First-principles data

Formula	Space group	System	Method	Result
In2Ga2N3As	R3m	neutral vacancy on the N sublattice (V(N)) (next to 1 Ga and 3 In), supercell size: 32 atoms	HSE06	DOS near EF (about ±0.4 eV) 0.107 states/eV per atom
Ga6AsSb5	C2	neutral Sb on the Ga site (Sb(Ga)) (site 3 of 3), supercell size: 36 atoms	r2SCAN	average displacement of first-nearest-neighbor atoms away from the defect site 0.241 Å; displacement d_max of the most displaced host atom 0.444 Å
magnesium heptaboride	C2/m	P substituting for B (P(B)) (site 1 of 5), substitution level 1/56	r2SCAN	energy of substitution 3.5 eV
Cs2Cd2SPo2	C2/m	neutral S self-interstitial (S(i)), supercell size: 28 atoms	PBEsol+D3(BJ)	calculated maximum bandgap in the neighbourhood of the Fermi energy 0.719 eV; calculated E_LUMO − E_HOMO 0.719 eV
GeCr2VSe6	R3	Bi substituting for Ge (Bi(Ge)), substitution level 1/4	HSE06	DOS near EF (about ±0.4 eV) 0.127 states/eV per atom; near-EF spin polarization 39.30 %; total spin magnetic moment of the cell 29.16 Bohr magnetons; maximum local spin moment 3.179 Bohr magnetons
ilmenite-type SnTiO3	-	atomically thin sheet, 2-layer slab	rVV10+U	ionization energy 4.8 eV
Mg3RhPd2Ga3	P-62m	neutral Rh on the Ga site (Rh(Ga)), 27-atom host supercell, chemical potentials taken from the elemental phases	PBEsol	formation energy 1.1 eV
InB3N4	P3m1	neutral B self-interstitial (B(i)), 32-atom host supercell, chemical potentials taken from the elemental phases	r2SCAN+D4	formation energy 0.6 eV